Simulation summary

CaScSb (P4/nmm, no. 129); rMS-RPBEl; DOS within ~0.2 eV of E_F 0.865 states/eV per atom